Simulation summary

Q: What does GGA-PBEsol give for substitutional Mn on the Ti site (site 1 of 3) in Ti₅Si in Cmmm (1/30 substitution)?
A: The mean density of states in a window of roughly ±0.4 eV centred on E_F is 1.283 states/eV per atom.

Q: What does HSEsol give for the (112̄0) YLuO₃ surface in R3c (5.7 Å thin film)?
A: The calculated band-gap energy is 4.9 eV.